Calculated properties

With B3LYP-D4/C-PCM with no outer waters, we obtain for the monoanion [GeF₃]⁻ in water solution (three-coordinate pyramidal, singlet) a maximum harmonic vibrational wavenumber of 506 cm⁻¹.